First-principles data

amorphous indium gallium zinc oxide with an atomic ratio of In:Ga:Zn = 2:1:3, O atom (bonded to 3 In and 1 Zn; 2.96 Å from the defect) at an O vacancy (charge 0; the missing O was bonded to 1 Ga and 2 Zn; nearest metals Ga at 1.4 Å, Zn at 1.5 Å, Zn at 2.1 Å, Zn at 3.1 Å and In at 3.5 Å) by HSE06 on r2SCAN geometries (remark: such values missed their lab check; a learned potential made the glass; the sign means little, as η is near 1) → ¹⁷O quadrupolar coupling constant C_Q 3.37 MHz
amorphous indium gallium zinc oxide with an atomic ratio of In:Ga:Zn = 2:3:1, O atom (bonded to 3 Ga at 1.84 to 1.95 Å), quenched, defect-free, sample ID 5 by DFT-r2SCAN (remark: such values missed their lab check; a learned potential made the glass) → ¹⁷O quadrupolar coupling constant C_Q 4.70 MHz, EFG tensor asymmetry 0.48
amorphous indium-gallium oxide (1:2 In:Ga), O atom (bonded to 2 In and 1 Ga at 1.85 to 2.09 Å), quenched, defect-free, sample ID 8 by HSE06 on r2SCAN geometries (remark: such values missed their lab check; a learned potential made the glass) → ¹⁷O quadrupolar coupling constant C_Q 6.14 MHz
amorphous gallium-zinc oxide (1:1 Ga:Zn), O atom (bonded to 2 Ga and 1 Zn; 2.82 Å from the defect) at interstitial H (charge -1; as a hydroxyl; nearest metals Zn at 2.4 Å, Zn at 2.5 Å, Ga at 2.6 Å, Ga at 2.8 Å and Zn at 3.0 Å) by LAK on r2SCAN geometries (remark: such values missed their lab check; a learned potential made the glass; metals trap two of the electrons; includes a lasting rearrangement of the glass) → ¹⁷O quadrupolar coupling constant C_Q 4.41 MHz
amorphous gallium-zinc oxide (5:1 Ga:Zn), O atom (bonded to 2 Ga and 1 Zn at 1.92 to 1.96 Å), quenched, defect-free, sample ID 4 by HSE06 on r2SCAN geometries (remark: such values missed their lab check; a learned potential made the glass; the sign means little, as η is near 1) → ¹⁷O quadrupolar coupling constant C_Q 3.61 MHz
a-Ga2O3, O atom (bonded to 3 Ga; 2.91 Å from the defect) (the higher in coupling of 2 such) at interstitial H (charge -1; as H on metal; nearest metals Ga at 1.5 Å, Ga at 2.5 Å, Ga at 2.8 Å, Ga at 3.2 Å and Ga at 3.4 Å) by HSE06 on r2SCAN geometries (remark: such values missed their lab check; a learned potential made the glass; usually not the lowest form at this charge) → ¹⁷O quadrupolar coupling constant C_Q 5.71 MHz
amorphous indium gallium zinc oxide with an atomic ratio of In:Ga:Zn = 10:1:1, O atom (bonded to 2 In, 1 Ga and 1 Zn; 3.29 Å from the defect) at an O vacancy holding one H (charge +1; as H on metal; the missing O was bonded to 3 In and 1 Ga; nearest metals Ga at 1.8 Å, In at 2.2 Å, In at 2.5 Å, In at 2.8 Å and In at 3.6 Å) by LAK on r2SCAN geometries (remark: such values missed their lab check; a learned potential made the glass; the structure isn't a minimum in HSE06) → ¹⁷O quadrupolar coupling constant C_Q 1.61 MHz
amorphous indium gallium zinc oxide with an atomic ratio of In:Ga:Zn = 3:1:1, O atom (bonded to 3 In and 1 Zn; 3.34 Å from the defect) at an O vacancy (charge 0; the missing O was bonded to 2 In and 2 Zn; nearest metals Zn at 1.6 Å, Zn at 1.8 Å, In at 1.8 Å, In at 2.5 Å and Zn at 3.7 Å) by LAK on r2SCAN geometries (remark: such values missed their lab check; a learned potential made the glass; the sign means little, as η is near 1) → ¹⁷O quadrupolar coupling constant C_Q 1.44 MHz
amorphous indium gallium zinc oxide with an atomic ratio of In:Ga:Zn = 3:2:1, O atom (neighbours In at 2.10 Å (which has 5 O), In at 2.11 Å (6 O), In at 2.11 Å (5 O); 3.02 Å from the defect) at an O vacancy holding one H (charge -1; as H on metal; the missing O was bonded to 2 In and 1 Ga; nearest metals In at 1.9 Å, In at 2.1 Å, Ga at 2.4 Å, Ga at 3.3 Å and Ga at 3.4 Å) by HSE06 on r2SCAN geometries (remark: such values missed their lab check; a learned potential made the glass; it may ionize in a larger cell; metals trap two of the electrons, and in HSE06 such forms are almost never as stable as charge +1) → ¹⁷O quadrupolar coupling constant C_Q 6.11 MHz, EFG tensor asymmetry 0.11
amorphous gallium-zinc oxide (1:2 Ga:Zn), O atom (bonded to 1 Ga and 2 Zn at 1.82 to 1.97 Å), quenched, defect-free, sample ID 6 by HSE06 on r2SCAN geometries (remark: such values missed their lab check; a learned potential made the glass) → ¹⁷O quadrupolar coupling constant C_Q 3.95 MHz
amorphous indium-gallium oxide (2:1 In:Ga), O atom (bonded to 4 In; 2.73 Å from the defect) at an O vacancy holding two H (charge +2; as one H on metal and a hydroxyl; the missing O was bonded to 4 In; nearest metals In at 2.1 Å, In at 2.2 Å, In at 2.5 Å, In at 2.6 Å and Ga at 3.6 Å) by HSE06 on r2SCAN geometries (remark: such values missed their lab check; a learned potential made the glass) → ¹⁷O quadrupolar coupling constant C_Q -2.92 MHz
amorphous In-Ga-Zn oxide (In:Ga:Zn = 1:1:4), O atom (bonded to 2 In and 2 Zn; 2.52 Å from the defect) at interstitial H (charge -1; as H on metal; nearest metals Zn at 1.9 Å, In at 1.9 Å, Zn at 2.2 Å, Zn at 2.5 Å and Zn at 3.2 Å) by HSE06 on r2SCAN geometries (remark: such values missed their lab check; a learned potential made the glass; usually not the lowest form at this charge; includes a lasting rearrangement of the glass) → ¹⁷O quadrupolar coupling constant C_Q -1.96 MHz
amorphous gallium-zinc oxide (2:1 Ga:Zn), O atom (bonded to 3 Ga; 2.82 Å from the defect) at interstitial H (charge -1; as H on metal; nearest metals Ga at 1.6 Å, Ga at 2.0 Å, Ga at 2.5 Å, Ga at 3.1 Å and Zn at 3.4 Å) by DFT-r2SCAN (remark: such values missed their lab check; a learned potential made the glass; usually not the lowest form at this charge) → ¹⁷O quadrupolar coupling constant C_Q 3.60 MHz, EFG tensor asymmetry 0.31
amorphous In-Zn oxide (In:Zn = 1:3), O atom (bonded to 2 In and 2 Zn; 3.15 Å from the defect) at an O vacancy (charge +2; the missing O was bonded to 1 In and 3 Zn; nearest metals Zn at 2.3 Å, Zn at 2.3 Å, Zn at 2.5 Å, In at 2.5 Å and Zn at 3.1 Å) by HSE06 on r2SCAN geometries (remark: such values missed their lab check; a learned potential made the glass; includes a lasting rearrangement of the glass) → ¹⁷O quadrupolar coupling constant C_Q 1.73 MHz
a-InGaZnO4, O atom (bonded to 1 In, 1 Ga and 1 Zn; 3.24 Å from the defect) at an O vacancy holding one H (charge -1; as H on metal; the missing O was bonded to 3 In and 1 Zn; nearest metals In at 1.7 Å, Zn at 1.7 Å, In at 2.1 Å, In at 2.5 Å and Ga at 3.6 Å) by LAK on r2SCAN geometries (remark: such values missed their lab check; a learned potential made the glass; it may ionize in a larger cell; metals trap two of the electrons, and in HSE06 such forms are almost never as stable as charge +1) → ¹⁷O quadrupolar coupling constant C_Q 4.05 MHz
amorphous indium gallium zinc oxide with an atomic ratio of In:Ga:Zn = 5:1:6, O atom (bonded to 1 In, 1 Ga and 2 Zn; 3.38 Å from the defect) at an O vacancy holding one H (charge -1; as H on metal; the missing O was bonded to 4 Zn; nearest metals Zn at 1.8 Å, Zn at 1.9 Å, Zn at 2.1 Å, Zn at 2.1 Å and Ga at 3.5 Å) by LAK on r2SCAN geometries (remark: such values missed their lab check; a learned potential made the glass; it may ionize in a larger cell; metals trap two of the electrons, and in HSE06 such forms are almost never as stable as charge +1) → ¹⁷O quadrupolar coupling constant C_Q -1.38 MHz
amorphous indium-zinc oxide (2:1 In:Zn), O atom (bonded to 3 In and 1 Zn; 3.67 Å from the defect) at interstitial H (charge +1; as a hydroxyl; nearest metals Zn at 2.4 Å, In at 2.8 Å, In at 2.8 Å, In at 2.9 Å and In at 3.2 Å) by LAK on r2SCAN geometries (remark: such values missed their lab check; a learned potential made the glass) → ¹⁷O quadrupolar coupling constant C_Q 2.12 MHz
amorphous indium-zinc oxide (1:2 In:Zn), O atom (bonded to 3 In and 1 Zn at 2.12 to 2.28 Å), quenched, defect-free, sample ID 6 by DFT-r2SCAN (remark: such values missed their lab check; a learned potential made the glass) → ¹⁷O quadrupolar coupling constant C_Q -2.79 MHz, EFG tensor asymmetry 0.79
amorphous indium gallium zinc oxide with an atomic ratio of In:Ga:Zn = 1:3:2, O atom (bonded to 2 Ga and 1 Zn; 2.88 Å from the defect) at interstitial H (charge -1; as H on metal; nearest metals Ga at 1.8 Å, In at 2.1 Å, Ga at 2.5 Å, Zn at 2.6 Å and Ga at 2.6 Å) by LAK on r2SCAN geometries (remark: such values missed their lab check; a learned potential made the glass; usually not the lowest form at this charge) → ¹⁷O quadrupolar coupling constant C_Q -4.24 MHz
amorphous In-Ga-Zn oxide (In:Ga:Zn = 3:1:2), O atom (bonded to 2 In and 1 Zn; 2.80 Å from the defect) at an O vacancy holding one H (charge -1; as H on metal; the missing O was bonded to 1 In and 3 Zn; nearest metals Zn at 1.7 Å, Zn at 1.9 Å, In at 2.0 Å, Zn at 2.1 Å and Zn at 3.3 Å) by HSE06 on r2SCAN geometries (remark: such values missed their lab check; a learned potential made the glass; it may ionize in a larger cell; metals trap two of the electrons, and in HSE06 such forms are almost never as stable as charge +1) → ¹⁷O quadrupolar coupling constant C_Q 5.16 MHz
a-In2O3, O atom (bonded to 3 In at 2.07 to 2.22 Å), quenched, defect-free, sample ID 7 by HSE06 on r2SCAN geometries (remark: such values missed their lab check; a learned potential made the glass) → ¹⁷O quadrupolar coupling constant C_Q 5.79 MHz
amorphous In-Ga-Zn oxide (In:Ga:Zn = 1:4:1), O atom (bonded to 3 Ga and 1 Zn; 2.79 Å from the defect) at an O vacancy holding one H (charge +1; as H on metal; the missing O was bonded to 1 In, 1 Ga and 1 Zn; nearest metals Ga at 2.1 Å, Zn at 2.1 Å, In at 2.7 Å, Ga at 2.7 Å and Zn at 3.1 Å) by HSE06 on r2SCAN geometries (remark: such values missed their lab check; a learned potential made the glass; the sign means little, as η is near 1) → ¹⁷O quadrupolar coupling constant C_Q 2.02 MHz
amorphous indium-gallium oxide (3:1 In:Ga), O atom (bonded to 3 In and 1 Ga at 1.89 to 2.37 Å), quenched, defect-free, sample ID 7 by HSE06 on r2SCAN geometries (remark: such values missed their lab check; a learned potential made the glass) → ¹⁷O quadrupolar coupling constant C_Q 4.24 MHz
amorphous indium gallium zinc oxide with an atomic ratio of In:Ga:Zn = 1:3:6, O atom (bonded to 1 In and 3 Zn; 2.61 Å from the defect) at an O vacancy (charge 0; the missing O was bonded to 1 Ga and 3 Zn; nearest metals Zn at 1.4 Å, Ga at 1.6 Å, Zn at 2.4 Å, Zn at 2.6 Å and Zn at 3.3 Å) by LAK on r2SCAN geometries (remark: such values missed their lab check; a learned potential made the glass; includes a lasting rearrangement of the glass) → ¹⁷O quadrupolar coupling constant C_Q 2.36 MHz